Computed values

HSE06 hybrid DFT predicts that a neutral Ga vacancy (site 1 of 3) in InGaP2 (Cm) (36-atom cell) (remark: doubtful: the step to a band edge, which was taken from another method's bands, may not hold here) has a calculated occupied-unoccupied gap of 0.079 eV. AM05 gives a neutral Cr-on-Cd antisite in spinel CdCr2S4 (Fd-3m) (28-atom cell) a calculated occupied-unoccupied gap of 0.000 eV.